formula  symmetry  case  functional  remark  result
Mn substituting for one Mo atom at a depth of 4.4 Å in Mo(110)  -  -  r²SCAN+rVV10 on rescaled rev-vdW-DF2 geometries  the same calculation in rev-vdW-DF2 missed its lab check on pure metals  substitution energy (Mn taken from a free Mn atom, Mo returned to solid Mo) -3.06 eV
Al3Ni5  Cmmm  0.2 at.% off stoichiometry on the Ni-rich side, lattice constants a < b  RPBE + transition-state theory with r²SCAN vibrations  the same calculation in r2SCAN missed its lab check on diffusion in compounds; a lower path may exist  Arrhenius activation energy at 300 °C of the net-transport (not tracer) diffusivity of Ni (along b) 2.29 eV; log10 of the net-transport (not tracer) diffusivity of Ni in cm²/s at 100 °C (along b) -31.8; log10 of the net-transport (not tracer) diffusivity of Ni in cm²/s at 300 °C (along b) -21.0; log10 of the net-transport (not tracer) diffusivity of Ni in cm²/s at 400 °C (along b) -18.0
O2 on a fluorinated bixbyite Y2O3(111) slab with 3.1 F in bridging sites per nm²  -  coverage 0.52 × 10¹⁴ cm⁻², molecular state  RPBE-D3//r²SCAN+rVV10  not checked against measurements  adsorption energy (negative if bound) -0.13 eV
a-Al2O3 slab with 7.2 surface OH per nm²  -  reaction [C6H6N]* + Ru(EtCp)2 → EtCp* + [C6H6N]Ru(EtCp) (Ru(EtCp)2 = bis(ethylcyclopentadienyl)ruthenium) at a full inhibitor layer of aniline (bound by aniline + OH* → C6H6N* + H2O; 4.5 per nm²), 1.11 nm² periodic slab model  r²SCAN+rVV10  not checked against measurements; a surface atom is drawn up, over an unknown barrier; an inhibitor lifts off the surface, over an unknown barrier; from a constrained structure, not a true saddle; one patch of a glass that a learned potential made; the slab has a lower form  transition-state energy (relative to the separated reactants) 5.47 eV; activation barrier (from the adsorbed state) 6.16 eV
single Ni atom on free-standing monolayer 1H-MoTe2 with a single Mo vacancy  -  adatom at its adsorption site, supercell with 62 sheet atoms  HSE06+rVV10 on r²SCAN+rVV10 geometries  the spin state depends on the k-mesh  highest filled level relative to the vacuum (on the atom's side) -5.10 eV; lowest empty level relative to the vacuum (on the atom's side) -4.33 eV
bixbyite In2O3  Ia-3  interstitial O, charge +1, spin 1/2, about C1 symmetry  DFT-HSE06  -  net spin on all the In atoms -0.01 electrons; net spin on all the O atoms 1.00 electrons
cleavage of the Ge–H bond in the SiGe cluster model Ge(SiH3)3-H by aqueous F⁻  -  direct reaction in 1 M etchant without forming an adduct, 3 extra explicit solvent waters  PBE0-D3(BJ)/SMD//B3LYP-D4  this method missed its lab check  Gibbs energy of the reactant complex relative to the separated reactants (25 °C) 36.9 kJ/mol; Gibbs energy of the first transition state relative to the separated reactants (Ge-F forms, Ge-O forms and Ge-H breaks, 25 °C) 186.3 kJ/mol; Gibbs energy of the intermediate relative to the separated reactants (with the bond broken and a new group on the center, 25 °C) 185.7 kJ/mol; Gibbs energy of the second transition state relative to the separated reactants (H transfer, 25 °C) 185.3 kJ/mol; Gibbs energy of the product complex relative to the separated reactants (25 °C) 74.8 kJ/mol
gaseous BH2(SMe)  -  name: (methanethiolato)borane  ωB97X-D3(BJ)  -  B-H distance (center to ligand) 1.193 Å; B-S distance 1.753 Å; H-B-H angle 123 degrees; smallest H-B-S angle 116 degrees; largest H-B-S angle 121 degrees